DFT results

* 4H-silicon carbide, B–Mg defect pair (B_Si–Mg_Si), 4H host, C1-symmetric defect of net charge -1: r2SCAN (remark: the ground state's spin is unsure) bond length B-C (the shortest at the defect) 1.672 Å, net spin moment 2 μB